First-principles data

Q: What does r2SCAN+rVV10 give for the etch step (*O)SiF3 + HF(g) + H2O(g) → *OH + H2O(g) + SiF4(g) (HF breaking the last Si-O back bond, with H2O as the proton's relay; once the site has reacted with 2 HF) on amorphous SiO<sub>2</sub> surface with 1.4 free OH/nm² (initial d(Si-F) = 1.56, 1.57, 1.58 Å and d(Si-O) = 1.59 Å at the reacting Si, 1.59 Å bond broken, cell area 1.45 nm²) (remark: one patch of a glass that a learned potential made; one site of one small amorphous model; the saddle covers only a later part of the step; the surface is metastable, as it has a lower form; charges from the smooth valence density)?
A: The AIM atomic charge of the reacting Si at the TS geometry is 3.29 e and the AIM atomic charge of the reacting F at the TS geometry is -0.84 e.

Q: What does DD-PBE0 on HSE06 geometries give for Ge on Al's site next to a vacancy of O in α-Al2O3 (space group R-3c) (charge 0, spin 1/2, about C1 symmetry)?
A: The summed spin population Σρ(Al) is 0.35 electrons, the summed spin population Σρ(Ge) is 0.26 electrons and the summed spin population Σρ(O) is 0.39 electrons.

Task: estimate the HSE06-D3(BJ)//r2SCAN+rVV10 with a ωB97M-V cluster correction result for the reaction SiHCl3(g) → SiCl3* + H* (dissociative adsorption) at the two atoms of one dimer (bare Si and bare Si) on otherwise chlorine-covered, 2×1-reconstructed (001) surface of silicon (computational cell spanning 2.36 nm^2) (remark: r2SCAN+rVV10 missed its lab check on barriers).
Answer: transition-state energy above the adsorbed reactants 0.91 eV, energy of the transition state with respect to the infinitely separated reactants 0.16 eV, backward energy barrier 2.43 eV and maximum cumulative rise in energy from any state to a later one on the reaction profile, net of any dips 0.91 eV

Task: estimate the harmonic transition-state theory on r2SCAN+rVV10//rev-vdW-DF2 result for the reaction TaI5* + SiH3* → TaI4* + SiH3I* on Si-terminated TaSi2(10-12) (remark: the same calculation in rev-vdW-DF2 missed its lab check on barriers; close to its periodic image, so may depend on the cell's size; the barrier may be far too high, as the path may not begin at the reactant's lowest pose; further bonds break past the saddle).
Answer: log₁₀(k<sub>1</sub>/s⁻¹), forward step, per site with θ = 1 for each adsorbed reactant, T = 200 °C -0.2, log₁₀(k<sub>1</sub>/s⁻¹), forward step, per site with θ = 1 for each adsorbed reactant, T = 300 °C 2.2, log₁₀(k<sub>1</sub>/s⁻¹), forward step, per site with θ = 1 for each adsorbed reactant, T = 400 °C 3.8 and log10(k<sub>rev</sub>/s⁻¹) at 300 °C, per site at unit coverages 1.5

Q: What does PW6B95-D3(BJ)//ωB97X-D3(BJ) give for the gas-phase reaction Mo(cyclo[CH2CHCHCHCHCHCH])(CO)2 + SiH3OH → MoH(cyclo[CH2CHCHCHCHCHCH])(OSiH3)(CO)2 (second reactant: a molecular model of a lone silanol, in its smallest model; surface modeled: silica) (remark: not checked against measurements)?
A: The singlet TS enthalpy relative to isolated reactants (T = 298 K) is 3.4 kJ mol⁻¹.

Task: estimate the harmonic transition-state theory on rev-vdW-DF2 result for CH<sub>2</sub>C(C)CCCH* → CH<sub>2</sub>C(C)C* + CHC* on Ru(10-15) (remark: this method missed its lab check on barriers).
Answer: log10 k<sub>f</sub>(200 °C) in s⁻¹ 2.4, log10 k<sub>f</sub>(300 °C) in s⁻¹ 4.2, log10 k<sub>f</sub>(400 °C) in s⁻¹ 5.5 and log10(k<sub>rev</sub>/s⁻¹) at 300 °C, per site at unit coverages -1.8

Q: What does CCSD(T)//ωB97X-D3(BJ) give for gaseous c-Si6H12 (name: cyclohexasilane) (remark: not checked against measurements)?
A: The anion VDE is 1.14 eV.

Q: What does DFT-PBEsol give for randomly placed Rh atoms on Si sites in RhSi (space group P2<sub>1</sub>3) (6.2 defects per 100 lattice sites, i.e. 12% of the Si sublattice)?
A: The root-mean-square displacement of atoms from their ideal lattice positions is 0.20 Å and the largest principal strain against the perfect crystal at equal volume (in any cell, uncertain by up to 2 points) is 1.5 %.

Task: estimate the HISS + transition-state theory with a kT/h prefactor result for an O vacancy near the interface of amorphous SiO2 on amorphous InGaZnO4 (6.4 Å into the amorphous InGaZnO4 from interface 1, total charge 0, reaction: the O vacancy + H2 → 2 H on its cations) (remark: one path at one site in one model; the reactants have a lower arrangement; not checked against measurements).
Answer: common logarithm of the forward rate coefficient in s⁻¹, with zero-point correction, at 125 °C 10.4 and common logarithm of the forward rate coefficient in s⁻¹, with zero-point correction, at 400 °C 11.7

Task: estimate the r2SCAN+rVV10//rev-vdW-DF2 result for scission of surface-bound CHOH into surface-bound CH and OH on the Ni/Si termination of NiSi(111) (remark: the same calculation in rev-vdW-DF2 missed its lab check).
Answer: forward activation barrier from the adsorbed reactant 0.09 eV

Task: estimate the rev-vdW-DF2//r2SCAN+rVV10 result for the reaction Hacac → C5H7O2* + H* (by C-H scission; Hacac = acetylacetone (enol)) on bare Cu(111) (0.88 nm² cell) (remark: not checked against measurements).
Answer: reaction energy with the products still adsorbed, referenced to the separated reactants -0.20 eV

Q: What does DFT-PBEsol give for Ca<sub>3</sub>Ti<sub>2</sub>O<sub>7</sub> (Ruddlesden-Popper) ((001) film at +2% biaxial strain, space group Cmc21, the ideal Ruddlesden-Popper cell's axes a ≤ b) (remark: the same calculation in r2SCAN+rVV10 missed its lab check; the cell is polar, so this may be a frozen ferroelectric's response; r2SCAN+rVV10 missed a lab check of how strain shifts anatase's soft mode)?
A: The polar soft-mode frequency ω<sub>SM</sub> along a is 141 cm^-1, the frequency of the soft mode polarized along b is 141 cm^-1, the soft phonon frequency for polarization along c is 203 cm^-1, the soft-mode dielectric strength normalised to the sum over all polar phonons (E ∥ a) is 0.21, the Δε<sub>soft</sub>/ε<sub>ion</sub> along b is 0.21 and the fraction of the c-axis ionic permittivity due to the soft mode is 0.19.

Task: estimate the r2SCAN+rVV10 result for the reaction H2(g) + CH3* → H* + CH4(g) (exchange with a surface group; the molecule's H atom bonds to the surface group's C atom, and the rest of the molecule stays on the surface) at a surface In atom on InN(0001) with co-adsorbed H on surrounding sites (H adatoms at 0.75 per surface atom, one of them on an adjacent In, 1.30 nm² cell).
Answer: d(H–C) at the TS (bond formed) 1.50 Å, TS bond length of the H–H bond that is cleaved 0.97 Å, TS bond length of the In–C bond that is cleaved 2.34 Å and lower bound on the TS imaginary frequency 966 cm^-1

Task: estimate the DFT (r2SCAN) result for an O atom (bonded to 1 Ga and 2 Zn; 3.97 Å from the defect) at interstitial H (charge -1; as H on metal; nearest metals Zn at 1.8 Å, In at 1.9 Å, Zn at 3.0 Å, Zn at 3.1 Å and In at 3.2 Å) in amorphous mixed oxide of indium, gallium and zinc in the atomic proportions 4:2:3 (remark: such values missed their lab check; a learned potential made the glass; usually not the lowest form at this charge; the sign means little, as η is near 1).
Answer: ¹⁷O quadrupole coupling constant (C_Q) 4.26 MHz and η<sub>Q</sub> 1

Q: What does rev-vdW-DF2 with spin-orbit coupling give for a 3-layer stack of BN in Ab Bc Ca stacking (stacking listed bottom to top, anions in uppercase, symmetric dual-gate doping, electronic temperature 300 K, fixed atomic positions, step = top minus bottom vacuum potential, both extrapolated to the midplane between the outermost atoms) (remark: the same calculation in r2SCAN+rVV10 missed its lab check)?
A: The potential step ΔV at 3×10¹³ cm⁻² hole doping is 22.7 mV, the potential step ΔV at 1×10¹³ cm⁻² hole doping is 109.6 mV, the potential step ΔV at 0.3×10¹³ cm⁻² hole doping is 216.3 mV and the electrostatic potential difference across the undoped stack is 273.9 mV.

Q: What does RPBE//rev-vdW-DF2 give for Mo(CH<sub>2</sub>CCH<sub>2</sub>)(ads) → Mo(ads) + CH<sub>2</sub>CCH<sub>2</sub>(ads) on Mo(111) (remark: this method puts whole depositions too far uphill)?
A: The reaction energy with each species adsorbed separately is 0.24 eV.

Task: estimate the LAK on r2SCAN geometries result for a Ga atom (bonded to 5 O; 4.00 Å from the defect) at an O vacancy (charge 0; the missing O was bonded to 2 In and 2 Zn; nearest metals Zn at 1.6 Å, Zn at 1.7 Å, In at 1.9 Å, In at 2.6 Å and Ga at 3.4 Å) in amorphous mixed oxide of indium, gallium and zinc in the atomic proportions 2:1:2 (remark: such values missed their lab check; a learned potential made the glass; the sign means little, as η is near 1).
Answer: C_Q(⁷¹Ga) -8.9 MHz

Task: estimate the DFT-PBEsol result for tetragonal (P42/nmc) HfO<sub>2</sub>:Al with Al at a cation-site fraction of 12.5% and compensating V_O at an O-site fraction of 3.12% (in-plane lattice fixed to the polar phase's (001) plane at 0% biaxial strain, most stable orientation of this phase, one Hf<sub>28</sub>Al<sub>4</sub>O<sub>62</sub> special quasirandom structure) (remark: not checked against measurements; the tetragonal cell is distorted, and is tetragonal only on average).
Answer: one third of the trace of the optical dielectric tensor 4.84

Task: estimate the r2SCAN+rVV10 result for the reaction O-SnMe3* + H2O → O-SnMe2(OH)* + CH4 (co-reactant's ligand exchange; following O-H* + SnMe4 → O-SnMe3* + CH4; the grafted Sn is bonded to one O of the surface) on amorphous InGaZnO<sub>4</sub> with 6.9 OH groups per square nanometer (1.16 nm² simulation cell) (remark: one patch of a glass that a learned potential made).
Answer: Sn-O bond length of the newly formed bond in the product 1.98 Å

Task: estimate the r2SCAN+rVV10 result for Cl adsorbed on clean TiN(100), coverage 16.8 nm⁻² (in-plane supercell area: 0.71 nm2) (remark: a rebuilt layer, which a real surface needn't reach; the slab may be too thin).
Answer: initial-state mean Bader charge of the surface titanium atoms that go on to bond 1 added Cl 1.84 e, mean Bader charge of surface Ti bonded to 1 added Cl, after modification 2.06 e, initial mean bond distance to back-bonded N neighbors, intact bonds, for surface Ti that takes up 1 added Cl 2.092 Å and average length of the unbroken Ti–N back bonds after surface modification, for surface Ti atoms with 1 added Cl attached 2.113 Å

Task: estimate the r2SCAN-D4/SMD//B3LYP-D4 with 12 explicit outer waters result for the solution-phase equilibrium [Au(NH<sub>3</sub>)(H<sub>2</sub>O)]⁺ ⇄ [Au(NH<sub>3</sub>)(OH)] + H⁺ (solvent: water) (remark: the same calculation in ωB97M-V/SMD missed its lab check; the method's mean absolute error on like measurements is 2.6 log units; a structure keeps a stray imaginary mode).
Answer: acid ionization constant (pK_a) at 25 °C 0.9

Q: What does ωB97M-V//r2SCAN+rVV10 give for the reaction O-H* + HfCl4 → O-HfCl3* + HCl on amorphous Ta<sub>2</sub>O<sub>5</sub> surface bearing 4.7 OH groups per nm² (1.27 nm² periodic slab model) (remark: not checked against measurements; one patch of a glass that a learned potential made; other bonds change too; the slab has a lower form)?
A: The ΔE<sub>rxn</sub> (separated reactants → separated products) is -1.63 eV and the energy required to desorb the gaseous product is 0.23 eV.

Task: estimate the DFT-PBEsol result for wurtzite GaN co-doped with Mg (12.5% of cation sites) and Mo (4.17% of cation sites) (fully relaxed, single Ga<sub>40</sub>Mg<sub>6</sub>Mo<sub>2</sub>N<sub>48</sub> SQS, single domain) (remark: not checked against measurements).
Answer: 33 component of the piezoelectric stress tensor e 0.96 C m⁻², 31 component of the piezoelectric stress tensor e -0.42 C m⁻², 15 component of the piezoelectric stress tensor e -0.25 C m⁻² and effective thin-film piezoelectric coefficient e<sub>31</sub>,f -0.71 C m⁻²

Task: estimate the HSE06-D3(BJ)//r2SCAN+rVV10 result for the reaction O-H* + hexyne → O-(hexyne·H)* (hexyne = 3-hexyne) on Mo native oxide, modeled as a-MoO<sub>3</sub> with 4.1 OH/nm² (1.46 nm² periodic slab model) (remark: not checked against measurements; a structure isn't fully relaxed; one patch of a glass that a learned potential made).
Answer: reaction energy with the products still adsorbed and the surface annealed, referenced to the separated reactants -1.75 eV

Task: estimate the HSE06 on r2SCAN+rVV10 geometries result for wurtzite GaN co-doped with Zn (8.33% of cation sites) and Si (8.33% of cation sites) (zero pressure, one Ga<sub>40</sub>Zn<sub>4</sub>Si<sub>4</sub>N<sub>48</sub> SQS) (remark: this method missed its lab check).
Answer: theoretical VBM–CBM gap (counting any defect levels) 2.92 eV

Q: What does DFT-PBEsol give for a 180° wall with an (100) wall plane in the polar o-phase (Pca2_1) of ZrO<sub>2</sub> (with the tetragonal pattern reversed and the polar layers shifted by half a cell) (remark: not checked against measurements)?
A: The domain wall energy per unit area is 697.4 mJ/m², the wall-migration barrier for the entire wall advancing one step, each O staying in its own cation tetrahedron is 218.5 mJ/m² and the change in polarization across the wall, with oxygen staying in its cation tetrahedron is 108.8 μC/cm2.

Q: What does r2SCAN+rVV10 give for the etch step CF4(g) → CF3 (on 1 O) + F (on 1 Hf) (CF4 breaking its C-F bond) on bare (-111) surface of monoclinic HfO<sub>2</sub> (in-plane supercell area: 1.31 nm2) (remark: not checked against measurements)?
A: The adsorption energy E<sub>ads</sub> prior to reaction, with negative values for exothermic adsorption is -0.43 eV and the ΔE from the separated reactants to the product is -2.22 eV.

Q: What does r2SCAN+rVV10//rev-vdW-DF2 give for the surface step AlCl3* + CuCl* → AlCl4* + Cu* on the aluminum-terminated (001) face of θ-CuAl2 (remark: the same calculation in rev-vdW-DF2 missed its lab check; the surface itself rearranges)?
A: The transition-state energy relative to the separately adsorbed reactants is 0.70 eV.

Q: What does rev-vdW-DF2 give for one Mn atom on free-standing monolayer 1H-NbS2 with two S vacancies, one in each face and as close as they can be (where it lands, in a periodic sheet of 46 atoms)?
A: The work function of the atom-bearing side is 5.76 eV.

Q: What does r2SCAN-D4/SMD//B3LYP-D4 give for hydrolytic silicon–silicon bond rupture facilitated by ethane-1,2-diamine in a Si(SiH<sub>3</sub>)<sub>2</sub>(OH)-SiH<sub>3</sub> cluster representing silicon in aqueous medium (extra explicit waters: 3, etchant: 1 M, mechanism: associative) (remark: this method missed its lab check)?
A: The ΔG(separated reactants → product complex) at 25 °C is -81.3 kJ mol⁻¹.

Task: estimate the optB86b-vdW on r2SCAN geometries result for vacancy-mediated migration of cobalt in Os (space group P6<sub>3</sub>/mmc) (substitutional on the Os site, paired with V_Os).
Answer: m_Co at the TS 0.0 Bohr magnetons

Task: estimate the harmonic transition-state theory on RPBE//rev-vdW-DF2 result for the reaction N2H4* → NH2NH* + H* on Rh(111) precovered with 4.0 NH per nm² (1.01 nm² cell) (remark: any barrier to entering the layer is left out).
Answer: log10 of the reactive sticking coefficient at 300 °C, neglecting site blocking by the layer -9.2